| Compound | System | Method | Remark | Result |
|---|---|---|---|---|
| the reaction W(CH2)(CH3)* → W(CH3)* + CH2* on W(110) | - | optB88-vdW//rev-vdW-DF2 | this method puts whole depositions too far uphill | surface reaction energy ΔE, each adsorbate in its own cell -0.04 eV |
| 4H-carborundum | Cᵢ-B_Si, 4H, q = -1, Si site (4 × C at 1.88–1.89 Å) | r2SCAN | - | Bader charge on a single C atom at 0.7 Å from the defect centre -1.10 e; Bader charge of one C atom 1.9 Å from the defect center (lower value of the 2 types at that distance) -2.68 e; average Bader charge of 2 C atoms 1.9 Å from the defect center (higher-valued of 2 types at that distance) -2.07 e; Bader charge on a single C atom at 2.1 Å from the defect centre -2.63 e; Bader charge on a single Si atom at 2.6 Å from the defect centre 2.67 e; q_Bader(Si) averaged over 2 atoms 2.9 Å from the defect center 2.76 e |